Simulation summary

Formula, Case, Functional, Remark, Result
amorphous Ga-Zn oxide (Ga:Zn = 2:1), "Ga atom (bonded to 4 O; 3.51 Å from the defect) at an O vacancy (charge 0; the missing O was bonded to 2 Ga and 1 Zn; nearest metals Ga at 1.4 Å, Ga at 1.7 Å, Zn at 2.3 Å, Ga at 3.1 Å and Ga at 3.1 Å)", HSE06 on r²SCAN geometries, such values missed their lab check; a learned potential made the glass, ⁷¹Ga quadrupole coupling constant (C_Q) 16.9 MHz
"interstitial Pb solute atom in hydrogen-containing amorphous silicon nitride (SiN:H, 20% H)", "0 charge state, average over supercells", r2SCAN meta-GGA, the glass is a bond-switching model; a saddle is unconfirmed, Bader charge of Pb at the transition state of migration 1.03 e; total spin moment at the transition state (TS) of the hop 0.0 Bohr magnetons; d_NN(Pb) at the migration transition state 2.19 Å; strain energy of the amorphous host at the migration saddle point 5.92 eV